NaCuF2 in P4/mmm | WC (remark: doubtful) | density of electronic states g(E) within roughly 0.2 eV on either side of the Fermi level 0.232 states/eV per atom
trigonal VHfTaSe6 in P3m1 | PBE+D3(BJ) | volume per atom 21.4 Å³/atom